Computed values

We ran RPBE on solute oxygen at the asymmetric Σ75 (3 -4 0)/(2 -11 10) interface between two body-centred cubic molybdenum grains misoriented by 52.2° (lowest arrangement found, 1.34 solute atoms per nm²) (remark: not checked against measurements) and found that its segregation energy from its most stable site in bulk Mo, mean per solute atom (negative if bound) is -2.56 eV.